At the HISS level, Cd on Si's site in beta-Si3N4 (P63/m) (net spin 1 μB at charge -1 and 0 μB at charge -2) (remark: such values missed their lab check) shows an emission width at 0 K (electron capture at charge -1) of 0.63 eV and an emission width at 0 K (hole capture at charge -2) of 0.58 eV. At the optB88-vdW//rev-vdW-DF2 level, a NH adsorbate layer on Si-terminated IrSi(011), indexed with b < a < c (1.57 nm² cell) (remark: not checked against measurements; the surface itself rearranges; at best metastable in rev-vdW-DF2; the thin slab's top layer has slid) shows a mean formation energy per adsorbate (17.8 per nm², against NH3(g) and H2(g)) of 0.72 eV. At the PBEsol ΔSCF on r²SCAN+rVV10 geometries level, a C atom (in a molecule with no bond to the surface; bonded to 3 H and C; one of 4 alike) of intact adsorbed SiH2(NEt2)2 on (101) face of alpha-cristobalite SiO2 carrying 4.9 hydroxyls per square nanometre as single silanols (coverage 0.61 per nm²) (remark: not checked against measurements) shows a core-level C 1s binding-energy shift (relative to C bonded to 3 H and C in gaseous SiH2(NEt2)2) of 0.33 eV. According to RPBE//rev-vdW-DF2, the reaction Mo(CH2CHCH2)Cp(CO)2* → MoCp(CO)2* + CH2CHCH2* on Mo(110) precovered with 1.7 (Cp) per nm² (1.75 nm² cell) (remark: no saddle, as the path falls straight to the products) has an energy of the proposed path's top relative to the gas-phase reactant of -1.65 eV. According to ωB97M-V//ωB97X-D3(BJ), gaseous OsOCl (name: chlorooxoosmium) (remark: a ground state's spin is unsure) has a change in the cation's energy on relaxing from the neutral's geometry of -0.06 eV. According to DFT-LDA, P21/c HfO2 with 18.8% of the cations replaced by Sb, charge-balanced by O vacancies at 4.69% site concentration (stress-free, one quasi-random Hf26Sb6O61 cell) (remark: not checked against measurements) has an energy relative to the polar Pca21 phase of -0.2 meV per formula unit. According to scalar-relativistic r²SCAN, an isolated Ne⁰–Br⁰ atom pair (lowest electronic state found, the interaction energy over the bare nuclei's repulsion) (remark: not checked against measurements) has a screening function (0.15 Å apart) of 0.344, a screening function (0.2 Å apart) of 0.267, a screening function (0.25 Å apart) of 0.213, a screening function (0.3 Å apart) of 0.168, a screening function (0.35 Å apart) of 0.133 and a screening function (0.4 Å apart) of 0.107. According to r²SCAN+rVV10//rev-vdW-DF2, AlH(CH3)2* → Al(CH3)2* + H* on Al/Rh-terminated RhAl(110) (remark: this method puts whole depositions too far uphill; a bond is so stretched that an adsorbate may be little more than its pieces) has a reaction energy (each species adsorbed separately) of -0.07 eV. At the HSE06 on r²SCAN geometries level, an O atom (bonded to 1 In and 2 Ga; 3.69 Å from the defect) at interstitial H (charge +1; as a hydroxyl; nearest metals Zn at 2.3 Å, Zn at 2.4 Å, In at 2.6 Å, In at 2.6 Å and In at 2.8 Å) in amorphous In-Ga-Zn oxide (In:Ga:Zn = 3:1:2) (remark: such values missed their lab check; a learned potential made the glass) shows a quadrupole coupling C_Q of ¹⁷O of 5.41 MHz. According to r²SCAN, an O atom (bonded to 2 In and 1 Zn; to 2 In and 2 Zn without the defect; 3.54 Å from the defect) at interstitial H (charge -1; as a hydroxyl; nearest metals Ga at 2.5 Å, Zn at 2.7 Å, In at 2.8 Å, Ga at 3.4 Å and Zn at 3.6 Å) in amorphous oxide with a metal composition of In:Ga:Zn = 1:1:4 (remark: such values missed their lab check; a learned potential made the glass; metals trap two of the electrons, and in HSE06 such forms are almost never as stable as charge +1; includes a lasting rearrangement of the glass; the sign means little, as η is near 1) has a quadrupole coupling C_Q of ¹⁷O of 3.91 MHz and a field-gradient asymmetry η of 0.94. According to r²SCAN-D4/SMD//B3LYP-D4 with no outer waters and a literature proton hydration energy, the aqueous equilibrium [Ta(C3H2O4)(OH)3(H2O)] ⇌ [TaO(C3H2O4)(OH)2(H2O)]⁻ + H⁺ (ligand, in any protonation state: malonate) (remark: the same calculation in ωB97M-V/SMD missed its lab check; the method's mean absolute error on like measurements is 4.0 log units) has a pKa at 25 °C of 3.0. According to PBEsol on r²SCAN geometries, interstitial Li in amorphous MgAl2O4 (charge +1, mean over cells) (remark: not checked against measurements; a learned potential made the glass) has a barrier to migrate 10 Å from its lowest site of 1.50 eV. According to r²SCAN ΔSCF on r²SCAN+rVV10 geometries, an O atom (in C6H18HfN3O3; bonded to 2 O) of the adsorbed product of the step O-Hf(NMe2)3* + O3 → O-Hf(NMe2)2(NMeCH2-OOOH)* (earlier: Hf(NMe2)4 binds at O-H and loses NMe2 as HNMe2) on hydroxylated monoclinic HfO2(-111) surface (2.3 terminal OH/nm², 2.3 bridging OH/nm²) (coverage 0.76 per nm²) (remark: its lab check passed, but had no case like this; the product may have lower forms; less sure, as electrons probably drifted into a level that the hole pulls down) has a core-level O 1s binding energy (from the vacuum level of the adsorbate-free surface, calibrated to one measured line) of 539.25 eV, a core-level O 1s binding-energy shift (relative to the substrate's own line) of 4.04 eV and a final-state (screening) part of the O 1s shift (relative to the substrate's own line) of 0.08 eV. According to r²SCAN on r²SCAN+rVV10 geometries, intact adsorbed WF6 on bare amorphous InGaZnO4 substrate (coverage 0.86 per nm²) (remark: one small patch, and a learned potential made the glass; partly dissociated, with a bond stretched by over 18%; a bond of the surface opens) has a shift of the vacuum level by the adsorbate (relative to the adsorbate-free surface) of 0.43 eV. According to harmonic transition-state theory on r²SCAN+rVV10//rev-vdW-DF2, the reaction Ti(N(CH3)2)(NH)* → Ti(N(CH3)2)* + NH* on N/Ti-terminated TiN(100) (remark: the same calculation in rev-vdW-DF2 missed its lab check on barriers; the saddle has no imaginary mode on a rigid slab) has a log10 of the forward rate constant in s⁻¹ (200 °C) of -16.9, a log10 of the forward rate constant in s⁻¹ (300 °C) of -11.7, a log10 of the forward rate constant in s⁻¹ (400 °C) of -8.1 and a log10 of the backward rate constant in s⁻¹ (300 °C, per site at unit coverages) of 8.5. At the r²SCAN + dilute-defect thermodynamics level, the point defect Al_i in Cu3Al (Pmmn, No. 59) (in an open site, not as a dumbbell, lowest such form found, with the a axis shorter than b) (remark: not checked against measurements) shows an effective (Arrhenius) formation energy at 300 °C (stoichiometric crystal) of 3.84 eV, an effective (Arrhenius) formation energy at 300 °C (0.2 at.% excess Al) of 3.58 eV and an effective (Arrhenius) formation energy at 300 °C (0.2 at.% excess Cu) of 4.11 eV. According to r²SCAN+rVV10, Au single atom on pristine GaSe monolayer, free-standing (remark: not checked against measurements; may not be converged) has a barrier to pass through the sheet from its deepest site of 1.54 eV. At the PBEsol + Kubo-Greenwood level, a random distribution of W on the Si sublattice of tungsten silicide (I4/mmm, No. 139) (12.2 per 100 lattice sites, or 18% of the Si sites, atoms at rest, averaged over directions) (remark: not checked against measurements; the true value may be far higher, owing to localization; the host has few or slow carriers, so it may be off severalfold; spin-orbit coupling, which is left out, would probably raise it; a cell changed shape, which a film might not allow) shows a residual resistivity of 292 μΩ cm and a residual resistivity per defect concentration of 24 μΩ cm per % of sites. At the r²SCAN + transition-state theory with a kT/h prefactor level, V_O defect in the interface region of a-HfO2 on a-Al2O3 (1.9 Å into the amorphous HfO2 from interface 1, total charge 0, reaction: the O vacancy + H2 → 2 H on its cations) (remark: one path at one site in one model; not checked against measurements) shows a log10 of the zero-point-corrected reverse rate per second (at 125 °C) of -4.7 and a log10 of the zero-point-corrected reverse rate per second (at 400 °C) of 2.8. According to DFT-LDA, Zr-substituted wurtzite Al0.75Sc0.25N (cation-site fraction 6.25%) with compensating cation vacancies (cation-site fraction 2.08%) ((0001) film at +3% biaxial strain, one quasi-random Al32Sc12Zr3N48 cell, single domain) (remark: not checked against measurements) has a piezoelectric constant e31 of -0.77 C/m², a piezoelectric constant e15 of -0.07 C/m² and a piezoelectric constant e31,f of a clamped film of -5.19 C/m². At the DD-PBE0 level, interstitial H in amorphous In-Ga-Zn oxide (In:Ga:Zn = 10:1:1) (mean over samples) (remark: a learned potential made the glass; not checked against measurements) shows a transition level below conduction band (+1/-1, between each charge's most stable site, counting only the hydride at -1) of -0.97 eV. At the HSE06-D3(BJ)//r²SCAN+rVV10 with a CCSD(T) cluster correction level, the etch step (*Si)SiBr3 → *SiBr + SiBr2(g) (SiBr2 leaving; once the site has reacted with 2 HBr) on Si(100)-(2×1), with one Br on each dimer atom (1.18 nm² cell) (remark: r2SCAN+rVV10 missed its lab check on desorption; includes the strain of a crowded layer) shows a reaction energy (to the separated products) of 0.72 eV and a desorption energy of the gaseous product of 0.56 eV. At the scalar-relativistic r²SCAN level, an isolated V⁰–Rh⁰ atom pair (lowest electronic state found, spin-unrestricted) shows a net number of unpaired spins (0.25 Å apart) of 0.00, a net number of unpaired spins (0.3 Å apart) of 0.00, a net number of unpaired spins (0.35 Å apart) of 0.00, a net number of unpaired spins (0.4 Å apart) of 0.00, a net number of unpaired spins (0.45 Å apart) of 0.00 and a net number of unpaired spins (0.5 Å apart) of 2. At the scalar-relativistic r²SCAN level, an isolated Nb⁰–Te⁰ atom pair (lowest electronic state found, positive if the Te end is positive) shows a dipole moment (2.4 Å apart) of -4.42 D. At the PBE0-D3(BJ)//ωB97X-D3(BJ) level, the gas-phase ion-pair formation e⁻ + c-C5F10 → C5F9⁺ (SMILES F[C]1C(F)(F)C(F)(F)C(F)(F)C1(F)F) + F⁻ + e⁻ (parent molecule: decafluorocyclopentane) (remark: not checked against measurements) shows a thermochemical threshold energy at 0 K of 11.49 eV. According to LAK on r²SCAN geometries, an O atom (bonded to 4 Zn; 3.25 Å from the defect) at interstitial H (charge -1; as a hydroxyl; nearest metals Zn at 2.2 Å, Zn at 2.4 Å, Zn at 2.4 Å, Zn at 2.4 Å and Zn at 2.4 Å) in amorphous oxide of In and Zn in the atomic ratio 1:3 (remark: such values missed their lab check; a learned potential made the glass; it may ionize in a larger cell; metals trap two of the electrons, and in HSE06 such forms are almost never as stable as charge +1) has a quadrupole coupling C_Q of ¹⁷O of 1.95 MHz. According to r²SCAN + T-matrix and Boltzmann transport, Al on Ge's site in zinc-blende GeSi (F-43m) (ordered model, charge -1, no free-carrier scattering, 1e20 defects/cm³, 300 K, relaxation-time approximation) (remark: this method missed its lab check on dopants that give free carriers; the real, disordered material conducts heat much less well) has a phonon frequency (below which 50% of the heat is carried) of 1.9 THz and a phonon mean free path (below which 50% of the heat is carried) of 820 nm. According to GGA-PBEsol, the point defect Cu_i in diamond (carbon) (in the lowest form on its migration path) (remark: a rival form or path lies close; the same calculation in r2SCAN missed its lab check) has a lowest principal value of the elastic dipole (positive if it expands the crystal) (charge 0) of 21.8 eV, a middle principal value of the elastic dipole (positive if it expands the crystal) (charge 0) of 26.8 eV and a highest principal value of the elastic dipole (positive if it expands the crystal) (charge 0) of 89.5 eV. According to DD-r²SCAN, interstitial N next to interstitial N in wurtzite GaN (P63mc) (in its lowest form at each charge) (remark: not checked against measurements) has a lowest principal value of the elastic dipole (positive if it expands the crystal) (charge +1, Fermi level at the valence band top) of 9.2 eV, a middle principal value of the elastic dipole (positive if it expands the crystal) (charge +1, Fermi level at the valence band top) of 20.4 eV and a highest principal value of the elastic dipole (positive if it expands the crystal) (charge +1, Fermi level at the valence band top) of 45.8 eV. At the r²SCAN level, V_OH defect (one H inside an O vacancy) in a-In-Ga-Zn-O with In:Ga:Zn = 5:1:6 (charge 0, with H bonded to Ga at 1.62 Å, In at 2.13 Å, and 2.74 Å from the nearest O) (remark: a learned potential made the glass) shows a Bader charge of H of -0.43 e. At the RPBE level, the point defect V_Al in aluminium (Fm-3m, No. 225) (remark: the same calculation in r2SCAN missed its lab check on diffusion in compounds, but not in pure metals) shows a migration barrier of 0.61 eV and an activation energy of diffusion, formation plus migration of 1.26 eV. According to PBEsol on HSE06 geometries, the point defect Zn_Al in alpha-aluminium oxide (charge 0, spin 1/2, about C1 symmetry, nucleus: O with 3 Al at 1.85 to 1.94 Å and 1 Zn at 2.11 Å, 2.6 Å from the atom with the most spin) (remark: not a gapped ground state in this method) has an isotropic ¹⁷O hyperfine coupling a of -7.86 MHz, an axial ¹⁷O hyperfine coupling b (A∥ = a + 2b) of -15.1 MHz, a quadrupole coupling eQVzz/h of ¹⁷O of 2.34 MHz and a net spin on the atom (in its Voronoi cell) of 0.095 electrons.